DFT results

| Compound | Case | Functional | Remark | Result |
|---|---|---|---|---|
| SiGe (F-43m) with P replacing 3.7% of the Ge atoms (8.7×10²⁰ cm⁻³) | ordered alloy, periodic array of neutral dopants, at the undoped r2SCAN lattice, no spin-orbit coupling | LAK on r2SCAN geometries | not checked against measurements | shift of the valence band edge on doping (aligned at the host's cores) -0.066 eV; spectral weight kept by the valence band edge 98 %; share of the valence band edge on P 1.0 %; shift of the conduction band edge on doping (aligned at the host's cores) -0.084 eV; spectral weight kept by the conduction band edge 96 %; share of the conduction band edge on P 4.6 % |
| CH2CHCHO adsorbed on the Ru(0001) surface | - | detailed balance with unit sticking on r2SCAN+rVV10//rev-vdW-DF2 | the same calculation in rev-vdW-DF2 missed its lab check on binding energies | log10 of the desorption rate constant in s⁻¹ (200 °C) -12.0; log10 of the desorption rate constant in s⁻¹ (300 °C) -6.7; log10 of the desorption rate constant in s⁻¹ (400 °C) -3.1 |